Simulation summary

isolated slab with 8 metal-atom layers built from bulk ferroelectric Pca21 HfO2 in the (110) orientation, polar axis c, in-plane lattice relaxed, with areas as cut, bare by r2SCAN+rVV10 (remark: this method missed its lab check) -> Δd_1,2/d_bulk (cation layers counted from the surface, average of both surfaces) -18.2 %, Δd_2,3/d_bulk (cation layers counted from the surface, average of both surfaces) 8.0 %, Δd_3,4/d_bulk (cation layers counted from the surface, average of both surfaces) -6.0 %, Δd_4,5/d_bulk (cation layers counted from the surface, average of both surfaces) 3.3 %
isolated slab with 6 metal-atom layers built from bulk ferroelectric Pca21 ZrO2 in the (001) orientation, polar axis c, with 1 × (F⁻ added on the positive face and O replaced by F on the negative face) per 27 Å² cell by r2SCAN+rVV10 (remark: not checked against measurements) -> Δd_1,2/d_bulk (cation layers counted from the positive-polarization face) -5.3 %, Δd_2,3/d_bulk (cation layers counted from the positive-polarization face) -0.8 %, Δd_3,4/d_bulk (cation layers counted from the positive-polarization face) -0.7 %, Δd_4,5/d_bulk (cation layers counted from the positive-polarization face) 0.4 %, Δd_5,6/d_bulk (cation layers counted from the positive-polarization face) -1.0 %
isolated slab with 5 metal-atom layers built from bulk ferroelectric Pca21 Hf0.5Zr0.5O2 in the (111) orientation, polar axis c, Hf and Zr in alternate planes, with 1 × (O replaced by 2 F) on each face per 45 Å² cell by r2SCAN+rVV10 (remark: not checked against measurements) -> Δd_1,2/d_bulk (cation layers counted from the positive-polarization face) -1.1 %, Δd_2,3/d_bulk (cation layers counted from the positive-polarization face) 1.0 %, Δd_3,4/d_bulk (cation layers counted from the positive-polarization face) 1.0 %, Δd_4,5/d_bulk (cation layers counted from the positive-polarization face) 1.2 %
a free-standing (110) film of 4 cation layers cut from rutile (P42/mnm) TiO2, 2×1 cell, with 1 H2O taken up on each face per 38 Å² cell by r2SCAN+rVV10 (remark: not checked against measurements) -> Δd_1,2/d_bulk (cation layers counted from the surface, average of both surfaces) 0.2 %, Δd_2,3/d_bulk (cation layers counted from the surface, average of both surfaces) 2.8 %
free-standing SnO2 in the rutile structure (P42/mnm, (110) slab, thickness = 4 cation layers), 2×1 cell, with 1 NH3 taken up on each face per 43 Å² cell by r2SCAN+rVV10 (remark: not checked against measurements) -> Δd_1,2/d_bulk (cation layers counted from the surface, average of both surfaces) 0.9 %, Δd_2,3/d_bulk (cation layers counted from the surface, average of both surfaces) 0.0 %
isolated MgO(100) slab of 8 cation planes built from the B1 (Fm-3m) phase, 2×2 cell, with 4 H2O taken up on each face per 35 Å² cell by r2SCAN+rVV10 (remark: not checked against measurements) -> Δd_1,2/d_bulk (cation layers counted from the surface, average of both surfaces) 2.1 %, Δd_2,3/d_bulk (cation layers counted from the surface, average of both surfaces) -0.2 %, Δd_3,4/d_bulk (cation layers counted from the surface, average of both surfaces) 0.2 %, Δd_4,5/d_bulk (cation layers counted from the surface, average of both surfaces) 0.0 %
a free-standing (110) film of 10 cation layers cut from rock salt (Fm-3m) ZnO, bare by r2SCAN+rVV10 (remark: this method missed its lab check) -> Δd_1,2/d_bulk (cation layers counted from the surface, average of both surfaces) -14.4 %, Δd_2,3/d_bulk (cation layers counted from the surface, average of both surfaces) 8.8 %, Δd_3,4/d_bulk (cation layers counted from the surface, average of both surfaces) -3.9 %, Δd_4,5/d_bulk (cation layers counted from the surface, average of both surfaces) 2.2 %, Δd_5,6/d_bulk (cation layers counted from the surface, average of both surfaces) -1.8 %
C2/m β-Ga2O3 as a free-standing (001) film of 6 cation layers, indexed on a 12.2 × 3.0 × 5.8 Å cell, in-plane lattice relaxed, with areas as cut, bare by r2SCAN+rVV10 (remark: this method missed its lab check) -> Δd_1,2/d_bulk (cation layers counted from the surface, average of both surfaces) 2.9 %, Δd_2,3/d_bulk (cation layers counted from the surface, average of both surfaces) 2.0 %, Δd_3,4/d_bulk (cation layers counted from the surface, average of both surfaces) 1.0 %